Compound  Case  Method  Remark  ΔE‡ relative to the separated reactants [eV]  Energy barrier with respect to the adsorbed state [eV]
a-SiO2 (4.1 OH/nm²)  reaction [C2H3O2]* + Ru(dmpd)2 → dmpd* + [C2H3O2]Ru(dmpd) (Ru(dmpd)2 = bis(2,4-dimethylpentadienyl)ruthenium) at a full inhibitor layer of acetic acid (bound by AcOH + OH* → C2H3O2* + H2O; 3.4 per nm²), 1.45 nm² supercell  optB88-vdW//r²SCAN+rVV10  not checked against measurements; a higher saddle may lie on the way; from a constrained structure, not a true saddle; one patch of a glass that a learned potential made; the slab has a lower form  2.51  3.52